Simulation summary

MgPt2Ga [P4/mmm] | HSE06 | second-order elastic constant C33: 240.8 GPa | second-order elastic constant C44: 73.03 GPa | Poisson's ratio (Voigt–Reuss–Hill average): 0.307 | longitudinal wave velocity of the polycrystalline aggregate: 4.466 km s⁻¹ | transverse elastic wave velocity in the polycrystal: 2.357 km s⁻¹ | elastic Debye temperature θD: 318.7 K
RbHgBiBr3Cl3 [P1] | PBEsol+D3(BJ) | one-third of the trace of the high-frequency dielectric tensor: 3.454 | direction-averaged n(0): 1.859
K2CoF2Br2 [C2/m] | CHGNet 0.3.0 (machine-learned potential) | bulk elastic modulus: 23 GPa
SrAgPtSi2 [I-4m2] | r2SCAN | DOS near EF (about ±0.2 eV): 0.433 states/eV per atom | ħω_p (directional average): 5.160 eV | unscreened plasma energy in the basal plane: 4.930 eV | ωp ∥ c: 5.593 eV | ρ × λ (directional average): 13.52 10⁻¹⁶ Ω m² | ρ0λ within the basal plane: 14.29 10⁻¹⁶ Ω m²
Ba4Cd2Bi3As [Cm] | MACE-MPA-0 (machine-learned potential) | transverse elastic wave velocity in the polycrystal: 1.369 km s⁻¹ | elastic Debye temperature θD: 133.8 K
SnZnSe2 [P63mc] | rVV10 | bulk elastic modulus: 36 GPa
K2GaO2F [P-3m1] | RPA@r²SCAN | formation enthalpy: -2.18 eV per atom
Mn3Sn [Fm-3m] | PBEsol (remark: not the ground state) | magnetic moment: 1.72 μB/atom
Cd2Hg2SSe2Te [C2] | PBEsol | bulk elastic modulus: 51 GPa
HfNF [R-3m] | PET-MAD-S 1.6 (machine-learned potential) | polycrystalline shear modulus in the Voigt-Reuss-Hill approximation: 64.76 GPa | Young's modulus (Voigt–Reuss–Hill average): 175.0 GPa | second-order elastic constant C11: 330.0 GPa | second-order elastic constant C12: 156.8 GPa | second-order elastic constant C13: 139.0 GPa | second-order elastic constant C33: 257.0 GPa
α-TiAu | PET-OMat-S (machine-learned potential) (remark: without LO-TO splitting) | highest-frequency Γ mode without LO–TO splitting: 277 1/cm
MgCd4Se2Te3 [R3m] | PET-OMat-S (machine-learned potential) | formation enthalpy: -0.60 eV per atom